DFT results

Calculations on the (10-10) surface of LaYP2 (R-3m) (10.6 Å film) with r²SCAN yield an electron affinity of 3.2 eV.

With HSE, we obtain for the (100) surface plane of CaNi$_{2}$Ga$_{2}$ (P4/nmm, tetragonal) (6.2 Å film) a density of states within about 0.2 eV of the Fermi level of 0.359 states/eV per atom.

Calculations on MgSc2Au4In (R-3m) with GGA-PBEsol yield a bulk modulus of 114 GPa.

With PET-OMat-S (machine-learned potential), we obtain for the neutral point defect $\mathrm{Sn_{Cu}}$ in Pd$_{2}$CuSn (P4/mmm, tetragonal) (32-atom cell, from the pure elements) a formation energy of 0.9 eV.

Calculations on Ru$_{2}$Ni$_{3}$Si$_{5}$ (Cmmm, orthorhombic) with HSE yield a theoretical band gap of 0.0 eV.

With r²SCAN, we obtain for Cs$_{4}$CdZnPb$_{2}$ (C2/m, monoclinic) a lattice constant a of 8.611 Å, a lattice constant b of 12.13 Å and a lattice constant c of 7.162 Å.

With LAK, we obtain for the (11-20) surface of CdHgSSe (P3m1) (8.5 Å film) (remark: doubtful: it includes the strain energy of another functional's geometry) a surface energy of 0.3 J/m2.

Calculations on MgCuSTe (Cc, monoclinic) with SevenNet-0 (machine-learned potential) (remark: doubtful: it relaxed to a cell whose proportions differ from the given one's by over 8%) yield a volume of 24 Å³/atom.

Calculations on Ca$_{4}$Ru$_{2}$CoIrSn$_{8}$ (Cm, monoclinic) with r²SCAN yield a density of 7.378 g/cm³, a mean distance to the nearest neighbour of 2.770 Å, a lattice constant a of 8.578 Å, a lattice constant b of 15.00 Å, a lattice constant c of 5.873 Å and a β of the conventional cell of 111.4 °.

With r2SCAN+rVV10, we obtain for the (100) surface plane of TiNb$_{4}$ (C2/m, monoclinic) (6.7 Å film) a work function of 3.7 eV.

With HSE, we obtain for the point defect $\mathrm{Si_{P}}$ in In$_{3}$NP$_{2}$ (Imm2, orthorhombic) (1 in 10) a substitution energy of 2.1 eV.

Calculations on the point defect $\mathrm{P_{Se}}$ (site 1 of 5) in Pt$_{4}$SSe$_{5}$Te$_{2}$ (P3m1, trigonal) (1 in 15) with HSE yield a density of states within about 0.4 eV of the Fermi level of 0.160 states/eV per atom.

With r2SCAN+rVV10, we obtain for Ca$_{2}$LaN$_{2}$ (C2/m, monoclinic) a density of states within about 0.4 eV of the Fermi level of 0.174 states/eV per atom.

Calculations on the point defect $\mathrm{Sr_{K}}$ in K$_{2}$NaZnF$_{6}$ (I4/m, tetragonal) (1 in 6) with PET-OMAD-S (machine-learned potential) yield a substitution energy of -5.9 eV.

With PBEsol+DMFT, we obtain for MoRu$_{4}$Co$_{3}$ (Cmm2, orthorhombic) a largest lasting moment of a d shell in the paramagnet of 0.386 μB and a largest instantaneous moment of a d shell of 1.778 μB.

With ωB97X, we obtain for Pb2HfZrO6 (R-3) (remark: doubtful: the step to a band edge, which was taken from another method's bands, may not hold here) an onset of strong absorption (10 per μm) of 8.707 eV, a reflectance at 589 nm of 10.61 %, a refractive index at 589 nm of 1.966 and a refractive index at 193 nm of 2.190.

With DD-r2SCANH, we obtain for the point defect $\mathrm{Ni_{Sc}}$ in thortveitite (scandium pyrosilicate) (C2/m, monoclinic) (1 in 6) (remark: doubtful: the run may have ended in a false, metastable or unconverged electronic or spin state) a theoretical widest gap near the Fermi level of 3.658 eV, a theoretical gap between filled and empty levels of 2.000 eV, a net spin moment of the cell of 1 μB and a largest spin moment on one atom of 1.354 μB.

Calculations on the (111) surface plane of L12 VRh$_{3}$ (6.5 Å film) with r2SCAN+D3(BJ) yield a density of states within about 0.2 eV of the Fermi level of 1.022 states/eV per atom.

With optB88-vdW, we obtain for a neutral Ga vacancy (4-fold site) in La2Pd4Ga3Al (P-4m2) (30-atom cell) a density of states within about 0.4 eV of the Fermi level of 0.687 states/eV per atom.

With HISS, we obtain for the (110) surface plane of half-Heusler LiGaSi (22.6 Å film) a theoretical band gap of 0.2 eV.

With r2SCAN+SOC, we obtain for HfZrIr$_{6}$ (P4/mmm, tetragonal) a density of states within about 0.4 eV of the Fermi level of 0.689 states/eV per atom.

With r²SCAN, we obtain for Sb substituting for Ge in Fe2Co5Ge (Pbam) (1 in 4) a substitution energy of 1.0 eV.

Calculations on cobalt metaborate (C2/c, monoclinic) with HSE (remark: not the ground state) yield a theoretical gap between filled and empty levels of 3.214 eV and a largest spin moment on one atom of 2.699 μB.

With PET-MAD-S 1.6 (machine-learned potential), we obtain for In$_{4}$AlGaF$_{12}$ (C2/m, monoclinic) an elastic Debye temperature of 305.9 K.